## GaN(0001) surface with 3/4 ML OH and 1/4 ML H2O atop the surface Ga atoms, etch step *Ga + *OH + HBr(g) → *Ga-Br + H2O(g) (HBr turning OH into H2O), 1.05 nm² cell
HSE06-D3(BJ)//r2SCAN+rVV10 results
remark: not checked against measurements; a higher saddle may lie on the way; other bonds change too; the polar slab has an unscreened field; the saddle covers only a later part of the step; the saddle may be that of another motion; the surface is metastable, as it has a lower form
activation barrier relative to the initial state: 0.29 eV
apparent activation barrier relative to the separated reactants: -0.68 eV